DFT results

Q: What does RPBE//r²SCAN+rVV10 give for the etch step (*Ge)2(*GeH)GeF + H2O(g) → (*Ge)2GeF(OH) + *GeH2 (H2O breaking the Ge-Ge dimer bond) on H-terminated Ge(100)-(2×1) (one H per dimer atom) (cell area 1.28 nm²) (remark: not checked against measurements)?
A: The pre-reaction adsorption energy (negative = favorable) is -0.04 eV.

Task: estimate the HSE06 result for N substituting for O near the a-HfO<sub>2</sub>/a-InGaZn<sub>4</sub>O<sub>7</sub> interface (5.5 Å into the amorphous HfO2 from interface 2, at a site bonded to 4 Hf, Fermi level at the VBM of amorphous InGaZn4O7, against N2 molecules and O2 molecules) (remark: one site in one model; includes a wider rearrangement of the stack; not converged with the cell's size; not checked against measurements).
Answer: formation energy, charge state +5 -6.92 eV, formation energy, charge state +4 -4.60 eV, formation energy, charge state +3 -2.00 eV, formation energy, charge state +2 0.38 eV and formation energy, charge state +1 2.89 eV

Task: estimate the RPBE//r²SCAN+rVV10 result for the reaction O-H* + Sb(NMe2)3 → O-Sb(NMe2)2* + HNMe2 (first ligand exchange) on α-phase Al<sub>2</sub>O<sub>3</sub>(0001) surface after hydroxylation, with an areal density of bridging OH of 15.3 nm⁻² (1.37 nm² supercell) (remark: not checked against measurements; includes a rearrangement after desorption).
Answer: product desorption energy -1.09 eV

Q: What does harmonic transition-state theory on optB88-vdW//rev-vdW-DF2 give for the conversion of adsorbed N<sub>2</sub>O to adsorbed N<sub>2</sub> plus adsorbed oxygen on Ru(0001) covered beforehand by 2.9 TMM per nm² (1.02 nm² cell, tmm: trimethylenemethane) (remark: the same calculation in rev-vdW-DF2 missed its lab check on clean surfaces' barriers; the saddle has no imaginary mode on a rigid slab; the saddle is mainly another motion than the bond's breaking)?
A: The log10 of the forward rate constant in s⁻¹ at 200 °C is 11.2, the log10 of the forward rate constant in s⁻¹ at 300 °C is 11.6, the log10 of the forward rate constant in s⁻¹ at 400 °C is 11.9, the log10(k<sub>rev</sub>/s⁻¹) at 300 °C, per site at unit coverages is -11.3 and the log10 γ (reaction probability per gas-phase collision with the surface, no blocking by the layer, 300 °C) is 0.0.

Q: What does ωB97M-V//ωB97X-D3(BJ) give for the gas-phase dissociative electron attachment e⁻ + Te(NHMe)(NEtMe) → Te(NEtMe)⁻ + NHMe (remark: not checked against measurements)?
A: The thermodynamic threshold energy at 0 K is 0.33 eV.

Q: What does r2SCAN give for C on N's site with added H near the interface of Al2O3 on GaN(0001) (distance from interface 2 6.1 Å, within GaN, (000-1) N-face in contact with Al<sub>2</sub>O<sub>3</sub>) (remark: one site in one model; not checked against measurements)?
A: The passivation reaction energy relative to H<sub>2</sub> molecules, with the Fermi level at GaN midgap (negative if exothermic) is -0.11 eV.

Task: estimate the BEEF-vdW on rev-vdW-DF2 geometries result for an ordered monolayer of the carboxylic acid C3H6O2 (R-COOH → RCOO* + H*, R = ethyl, H* on a surface anion) on adsorbate-free rutile-type TiO<sub>2</sub>(110) (remark: not checked against measurements; sensitive to the slab's thickness; a small difference, which magnifies errors; at one density or more, protons moved, so the layer isn't quite the equation's product).
Answer: ΔE<sub>rxn</sub> per additional molecule for a coverage change from 2.61 to 3.49 nm⁻² (exothermic if negative) -1.0 eV

Q: What does r2SCAN give for interstitial C near the interface of SiO2 on the polar faces of 4H-SiC (model 3) (4.8 Å into the amorphous SiO2 from interface 1, the Si face, (0001), of 4H-SiC against SiO2, bonded to 1 O + 1 Si at charge +2, bonded to 1 O + 2 Si at charge -2) (remark: one site in one model; shallow levels aren't counted; includes a wider rearrangement of the stack; the defect moves or rebonds away from this site; its depth differs with its charge)?
A: The stable charge state in the p-type limit (E<sub>F</sub> at the top of the 4H-SiC valence band) is 2 e and the most stable charge state when E<sub>F</sub> lies at the CBM of 4H-SiC is 0.00 e.

Q: What does LDA give for perovskite-type BaTiO<sub>3</sub> in which yttrium replaces 1 of the barium atoms and aluminum replaces 1 of the titanium atoms in 8 formula units (single SQS realization, lattice and atoms fully relaxed at zero pressure, Cm, axes a<sub>pc</sub> ≤ b<sub>pc</sub> ≤ c<sub>pc</sub>) (remark: the same calculation in PBEsol on the r2SCAN+rVV10 structure missed its lab check)?
A: The optical relative permittivity parallel to a is 6.14, the ε<sub>∞</sub> along b is 6.14 and the cc component of the high-frequency dielectric tensor ε<sub>∞</sub> is 5.85.

Q: What does r²SCAN+rVV10 on rev-vdW-DF2 geometries give for an ordered monolayer of the phosphonic acid C6H7O3P (R-PO(OH)2 → RPO3H* + ½ H2, R = phenyl) on adsorbate-free Pd(111) surface (2-molecule cell, 4.36 molecules/nm²) (remark: not checked against measurements; r2SCAN+rVV10's magnetism here may be an artefact; without spin, though the layer may be magnetic)?
A: The average reaction energy per adsorbate (uncoated surface and gas as reference, negative = favourable) is -1.53 eV.

Q: What does harmonic transition-state theory on r²SCAN+rVV10//rev-vdW-DF2 give for the reaction Mo((CH3)3CN)2Cl2* → Mo((CH3)3CN)2Cl* + Cl* on Mo(110) precovered with 9.1 NH per nm² (supercell area of 1.75 nm²) (remark: the same calculation in rev-vdW-DF2 missed its lab check on clean surfaces' barriers; the layer rearranges into a higher form than its reference, and a lower one may exist; the layer has a lower arrangement that the search missed; the barrier may be far too high, as the path may not begin at the reactant's lowest pose; no saddle was found on the path; may be too fast, as any rise to the separated fragments isn't counted)?
A: The log10 of the forward rate constant in s⁻¹ at 200 °C is 9.1, the log10 of the forward rate constant in s⁻¹ at 300 °C is 10.0 and the log10 of the forward rate constant in s⁻¹ at 400 °C is 10.6.

Q: What does r2SCAN give for cleavage on the (01-12) plane of LiTaO3 (R3c) (LiNbO3-type structure, cut between atomic planes 1.03 Å apart, with Li outermost on one side and O on the other)?
A: The cohesive stress at a rigid separation of 1.4 Å is 11.9 GPa, the cohesive stress at a rigid separation of 1.9 Å is 6.61 GPa, the cohesive stress at a rigid separation of 2.6 Å is 3.02 GPa and the cohesive stress at a rigid separation of 3.6 Å is 0.76 GPa.

Task: estimate the r2SCAN result for an In atom (bonded to 6 O; 3.97 Å from the defect) at interstitial H (charge +1; as a hydroxyl; nearest metals In at 2.7 Å, In at 2.7 Å, In at 2.7 Å, In at 3.2 Å and In at 3.2 Å) in amorphous In-Ga-Zn-O (In:Ga:Zn = 10:1:1) (remark: such values missed their lab check, which had only other elements; a learned potential made the glass; the structure isn't a minimum in HSE06).
Answer: C_Q (e²qQ/h) of ¹¹⁵In 218 MHz and η (EFG) 0.85

Q: What does r²SCAN molecular dynamics give for the recoil ejection of OSiF2(OH) from the surface of free-OH-terminated a-SiO<sub>2</sub>, reconstructed, then dosed with HF at 5.5 nm⁻² (single trajectory, recoil energy 14.4 eV, whole OSiF<sub>2</sub>(OH) group kicked along the outward surface normal, 1 O–Si bond to the surface, group's O atom 2.54 Å below the topmost atom, 1.45 nm² cell, 0 K) (remark: a learned potential made the glass)?
A: The attractive force drawing OSiF<sub>2</sub>(OH) back to the surface after 10.3 fs is 5.50 eV/Å, the attractive force drawing OSiF<sub>2</sub>(OH) back to the surface after 20.8 fs is 5.71 eV/Å, the attractive force drawing OSiF<sub>2</sub>(OH) back to the surface after 34.3 fs is 5.86 eV/Å, the attractive force drawing OSiF<sub>2</sub>(OH) back to the surface after 49.3 fs is 5.38 eV/Å, the attractive force drawing OSiF<sub>2</sub>(OH) back to the surface after 71.8 fs is 1.89 eV/Å and the attractive force drawing OSiF<sub>2</sub>(OH) back to the surface after 101.8 fs is 0.28 eV/Å.

Q: What does HSE06 give for Sb-site C in BiSbTe<sub>3</sub> (P2/m) (alloy with ordered site occupancies) (remark: an unsure finite-size correction; spin-orbit coupling matters here, and is left out; a charge may not be stable; this method missed its lab check)?
A: The (+/0) charge transition level above the VBM is 0.31 eV, the (+/0) charge transition level below the CBM is 0.33 eV, the (0/-) charge transition level above the VBM is 0.52 eV and the (0/-) charge transition level below the CBM is 0.12 eV.

Task: estimate the r²SCAN molecular dynamics result for the P PKA in gallium phosphide (GaP) (F-43m) (individual trajectory, 144-atom cell, T = 0 K, struck atom bound to 4 Ga atoms and given 13.1 eV of kinetic energy, directed about 3° from [100] and 52° from the direction of a bonding partner, Ga atom 4.2 Å forward along the recoil axis at a lateral offset of 1.8 Å).
Answer: potential energy increase ΔU with respect to the ideal lattice after 3.76 fs 0.72 eV, potential energy increase ΔU with respect to the ideal lattice after 5.04 fs 1.25 eV, potential energy increase ΔU with respect to the ideal lattice after 7.69 fs 2.60 eV, potential energy increase ΔU with respect to the ideal lattice after 12.04 fs 4.77 eV, potential energy increase ΔU with respect to the ideal lattice after 17.01 fs 6.22 eV and potential energy increase ΔU with respect to the ideal lattice after 26.73 fs 6.98 eV